DFT results

We ran DFT-r2SCAN on Sc4SbPSe2 in P2/m, #10 and found that its interband ε2 (3 eV) is 7.9 and its interband ε2 (5 eV) is 8.7.
We ran DFT-r2SCAN on ScFeRh2 in Fm-3m, #225 and found that its site moments (Sc) is -0.05 μB, its site moments (Fe) is 3.53 μB and its site moments (Rh) is 0.65 μB.